Compound	Symmetry	Method	Result
triclinic Cm<sub>2</sub>(C<sub>2</sub>O<sub>4</sub>)<sub>3</sub>·6H<sub>2</sub>O	#2	r2SCAN+rVV10	sizes of spin moments (with spin-orbit coupling, Cm) 6.34 μB
Cu2Ga	Pnma	r2SCAN	colour CIELAB (L*) 86; colour CIELAB (a*) 0.00; colour CIELAB (b*) 7; colour CIELAB (C*) 7
orthorhombic PaNbO<sub>5</sub> (protactinium niobium oxide)	#17	r2SCAN shifted to the HSE06 gap	refractive index at 589 nm (along a) 2.26; refractive index at 589 nm (along b) 2.16; refractive index at 589 nm (along c) 2.15
rhombohedral Fr<sub>2</sub>RbAmF<sub>6</sub> (francium rubidium americium fluoride)	#166	r2SCAN	site moments (Am) 5.37 μB
Fr3CoBr5	I4/mcm	HSE06	sizes of the largest moments within atomic spheres (Co) 2.61 μB
Bi3AlO6	Cmc21	r2SCAN	hydrostatic bulk modulus 39.1 GPa
Am2Br5	P21/m	r2SCAN+rVV10	sizes of spin moments (with spin-orbit coupling, Am) 6.08 μB; net spin moment (with spin-orbit coupling) 12.70 μB per formula unit
LiMgVO4	Cmcm	r2SCAN	electron density of states mass 5.1 m_e; effective density of conduction states at 300 K 2.9e+20 per cm³; distance to the next conduction band 0.03 eV; hole mass 1.8 m_e; hole density of states mass 2.2 m_e; effective density of valence states at 300 K 8.3e+19 per cm³